First-principles data

cubic diamond (C), Al-vacancy complex (Al_C–V_C), charge -1, spin 1, about D3d symmetry, nucleus: Al with 6 C at 2.02 Å, part of the defect, 2.02 Å from the atom with the most spin / r2SCAN on HSE06 geometries (remark: the isotropic part lacks core polarization) / a_iso(²⁷Al): -65.1 MHz / axial part b of the aluminum-27 hyperfine interaction (A∥ = A_iso + 2b): 1.03 MHz
HfSiO4 in I41/amd, Al on Si's site next to interstitial H, in its lowest form at each charge / HSEsol (remark: the pair may not be bound; not checked against measurements) / relaxation volume at charge -2, Fermi level at the top of the valence band: 8.6 Å^3 / ΔV_rel (q = -2, E_F = E_C): 1.4 Å^3 / linear strain dependence of the formation energy under in-plane biaxial tension on (001), defect charge -2, Fermi level pinned at the valence band edge: -32 meV/% / strain sensitivity of the defect formation energy under [100] uniaxial tensile stress, signed minimum over orientations (q = -2, Fermi level at VBM): -26 meV/% / max. dE_f/dε over orientations (uniaxial stress ∥ [100], tensile ε > 0, q = -2, E_F = E_VBM): -4 meV/%
reaction of the F⁻ anion with the silicon nitride model compound SiF3-N(SiH3)2 to break the Si–N bond under aqueous conditions, associative attack at 1 molar etchant, with 2 more water molecules included explicitly / r2SCAN-D4/SMD//B3LYP-D4 (remark: this method missed its lab check) / free-energy difference at 25 °C (first intermediate, an adduct, minus separated reactants): -47.3 kJ mol⁻¹ / free energy of the second transition state (formation of the Si–O bond) relative to the isolated reactants at 25 °C: -23.8 kJ mol⁻¹ / G(INT2, adduct) − G(separated reactants) at 25 °C: -29.3 kJ mol⁻¹ / free energy of the third transition state (2 hydrogen transfers) relative to the isolated reactants at 25 °C: -7.6 kJ mol⁻¹ / relative free energy ΔG of the adduct INT3 at 25 °C with the separated reactants as reference: -49.0 kJ mol⁻¹ / relative Gibbs energy of TS4 (Si-N bond breaking, 25 °C, separated reactants set to zero): -48.3 kJ mol⁻¹
amorphous In-Ga-Zn oxide (In:Ga:Zn = 3:2:1), O atom (bonded to 1 In and 2 Ga; 2.91 Å from the defect) at interstitial H (charge -1; as a hydroxyl; nearest metals In at 2.6 Å, Zn at 2.6 Å, In at 2.7 Å, Ga at 2.8 Å and Ga at 3.0 Å) / r²SCAN (remark: such values missed their lab check; a learned potential made the glass; it may ionize in a larger cell; metals trap two of the electrons, and in HSE06 such forms are almost never as stable as charge +1) / C_Q (e²qQ/h) of ¹⁷O: 4.34 MHz / η (EFG): 0.01
Si0.5Ge0.5(100)-p(2×2) (clean, asymmetric-dimer model), O atom (bonded to C) of intact adsorbed CO, adsorbate coverage of 0.82 per nm² / r2SCAN ΔSCF on r2SCAN+rVV10 geometries (remark: not checked against measurements; one random arrangement of the alloy) / initial-state component of the O 1s binding energy shift with respect to O bound to C in gaseous CO: 0.74 eV
tetragonal TiSrO3 in No. 140, Os incorporated on the Ti sublattice, total magnetic moment 1 μB for q = +3 and 2 μB for q = +2 / DD-r2SCAN (remark: depends on the cell's size; may include a distortion of the host itself) / mass-weighted lattice relaxation ΔQ between the +3 and +2 charge states: 1.47 amu^½ Å / maximum ionic displacement between the +3 and +2 charge states: 0.07 Å
amorphous indium gallium zinc oxide with an atomic ratio of In:Ga:Zn = 3:1:1, O atom (bonded to 2 In and 1 Ga at 1.83 to 2.08 Å), defect-free, melt-quenched sample 5 / HSE06 on r2SCAN geometries (remark: such values missed their lab check; a learned potential made the glass) / C_Q (e²qQ/h) of ¹⁷O: 5.64 MHz
amorphous In-Zn-O with In:Zn = 5:1, O atom (neighbours In at 2.14 Å (which has 5 O), In at 2.15 Å (3 O), Zn at 2.19 Å (5 O), In at 2.34 Å (6 O); 3.02 Å from the defect) at an O vacancy holding one H (charge 0; as H on metal; the missing O was bonded to 4 In; nearest metals In at 1.8 Å, In at 2.4 Å, In at 2.7 Å, In at 2.7 Å and Zn at 3.4 Å) / r²SCAN (remark: not checked against measurements; a learned potential made the glass; it may ionize in a larger cell; this form is never the stable one in HSE06) / isotropic ¹⁷O hyperfine constant a_iso: -33.3 MHz / principal ¹⁷O hyperfine coupling constant of smallest magnitude: -25.0 MHz / ¹⁷O hyperfine principal value (intermediate in magnitude): -25.1 MHz / principal value of A(¹⁷O) with the largest magnitude: -49.8 MHz
adsorbate-free monoclinic ZrO2(001) surface, ordered monolayer of the alcohol C4H10O (R-OH → RO* + H*, R = butyl, H* on a surface anion), 2.48 molecules/nm², 2 per cell / r2SCAN+rVV10 on rev-vdW-DF2 geometries (remark: this kind of calculation missed its lab check; such changes were mostly too negative; the surface may rebuild to a lower form) / Φ_coated − Φ_uncoated (step in E_vac at zero band bending): -0.97 eV
HCOOH(ads) → HCOO(ads) + H(ads) on Mo(110) at a CO precoverage of 7.1 nm⁻², periodic surface cell of 1.12 square nanometres / r2SCAN+rVV10//rev-vdW-DF2 (remark: not checked against measurements) / ΔE_r (each adsorbed species calculated separately): -0.89 eV
wurtzite ZnO with 4.17% Na on the cation sublattice compensated by V_O on 2.08% of O sites, zero stress, one Zn46Na2O47 SQS supercell, best unconstrained minimum-energy path found for switching 48 f.u. / LDA (remark: not checked against measurements) / polarisation switching barrier: 55.5 meV per formula unit
gas-phase dissociation Se(NEt2)(OH)⁻ → Se(OH)⁻ + NEt2 / ωB97M-V//ωB97X-D3(BJ) (remark: not checked against measurements) / dissociation energy D_0: 0.71 eV
oxygen interstitial close to the amorphous HfO2/amorphous InGaZn4O7 interface, 0.3 Å into the amorphous HfO2 from interface 2, bonded to 1 O at charge +2, bonded to 1 Hf + 1 In + 1 Zn at charge -2, Fermi level at the VBM of amorphous InGaZn4O7, against O2 molecules / r²SCAN (remark: one site in one model; includes a wider rearrangement of the stack; not converged with the cell's size; not checked against measurements) / formation energy for a defect charge of -1: 1.91 eV / formation energy for a defect charge of -2: 2.86 eV
interstitial H in amorphous Sn-Zn oxide (Sn:Zn = 2:1) / DD-PBE0 (remark: a learned potential made the glass; leaves out levels buried in the valence band) / σ(occupied KS H level) over sites, q = -1: 0.13 eV
AlH(CH3) adsorbed on Al-terminated D023-ZrAl3(110) / rev-vdW-DF2 (remark: this method missed its lab check) / formation energy from bulk Al and gaseous CH4: -0.18 eV
bare RuAl (110) substrate, C atom (in C14H17Ru; bonded to 2 C and Ru, and to Ru of the surface) of reacted Ru(EtCp)2 (split into C14H17Ru (on Al and Ru) and H (on Ru)), adsorbate coverage of 1.00 per nm² / r2SCAN ΔSCF on r2SCAN+rVV10 geometries (remark: not checked against measurements; other products may be lower) / core-level C 1s binding-energy shift (relative to C bonded to H, 2 C and Ru in gaseous Ru(EtCp)2, the higher in binding energy of 2 such, after adding the adsorbate-free surface's work function): -0.77 eV / initial-state part of the C 1s shift (relative to C bonded to H, 2 C and Ru in gaseous Ru(EtCp)2, the higher in binding energy of 2 such, after adding the adsorbate-free surface's work function): 1.85 eV / final-state (screening) part of the C 1s shift (relative to C bonded to H, 2 C and Ru in gaseous Ru(EtCp)2, the higher in binding energy of 2 such, after adding the adsorbate-free surface's work function): -2.62 eV
the reaction SiBr2I2* → SiBrI2* + Br* on Si-terminated HfSi(210) (axes b < c < a) / optB88-vdW//rev-vdW-DF2 (remark: not checked against measurements; an adsorbate has partly split) / ΔE_r (each adsorbed species calculated separately): -0.46 eV
amorphous In-Ga-Zn oxide (In:Ga:Zn = 2:1:3), O atom (bonded to 3 In; 3.64 Å from the defect) at interstitial H (charge -1; as a hydroxyl; nearest metals Ga at 2.3 Å, In at 2.7 Å, Zn at 2.7 Å, In at 2.9 Å and In at 3.0 Å) / r²SCAN (remark: such values missed their lab check; a learned potential made the glass; the structure isn't a minimum in HSE06; it may ionize in a larger cell; metals trap two of the electrons, and in HSE06 such forms are almost never as stable as charge +1; the sign means little, as η is near 1) / C_Q (e²qQ/h) of ¹⁷O: -4.20 MHz / η (EFG): 0.93
amorphous In-Zn-O with In:Zn = 2:1, In atom (bonded to 5 O at 2.09 to 2.24 Å), defect-free, melt-quenched sample 6 / r²SCAN (remark: such values missed their lab check, which had only other elements; a learned potential made the glass) / ¹¹⁵In NMR quadrupolar coupling parameter C_Q: 159 MHz / η (EFG): 0.56
mono-H-terminated Ge(111), one H per top-layer Ge, etch step (*Ge)SiBr3 + H(g) → *Ge• + SiHBr3(g) (H• breaking the last Si-Ge back bond, from the Si side), in-plane supercell area: 1.25 nm2 / r2SCAN+rVV10 (remark: this method missed its lab check on barriers; no saddle was found; semilocal DFT tends to lower or remove radicals' barriers) / E_a from the initial state of the path: 0.00 eV / overall barrier height with desorption, max(E_j − E_i) for state j after state i: 0.36 eV
clean (111) surface of iridium, band of the symmetric Ir-Si stretch of SiH bonded to three Ir (one mode per cell) at the reacting site after the step SiH3* → SiH2* + H* (earlier: SiH4 dissociates at its bond to H), slab model with a cell area of 1.0 nm² / rev-vdW-DF2 (remark: one H had left the Si atom beforehand, which the equation doesn't show; the product may have lower forms) / mean internuclear distance r of the bonds taking part in the stretch: 2.330 Å
Co in Fm-3m, solute In on the (111) surface, unreconstructed, with the B step (close-packed, with a triangular microfacet), on the vicinal (332) surface with terraces 11.3 Å wide, one In per 7.3 Å of step, with In in place of a top-layer Co atom at the step's foot / PBEsol / Δz above the unrelaxed step-edge atoms: -1.71 Å / lateral distance from the unrelaxed step edge (positive towards the lower terrace): 0.87 Å / closest In-Co contact: 2.51 Å
wurtzite AlN with Be on 4.17% of the cation sites and Ti on 4.17% of the cation sites, stress-free, one quasi-random Al44Be2Ti2N48 cell, lowest unconstrained path found for polarization reversal in 48 formula units / HSE06 on r2SCAN+rVV10 geometries (remark: not checked against measurements) / polarisation switching barrier: 80.8 meV per formula unit
bilayer of SnSSe (S-Sn-Se from the bottom) sliding from AbC AcB to AbC BaC stacking, site order: bottom to top, uppercase = anion / r2SCAN+rVV10 / lattice const. (fixed to the 1L value): 3.736 Å